We ran HSE12s on Mo₂NbVSe₈ (space group Pmm2) and found that its net moment is 0.16 μB/atom.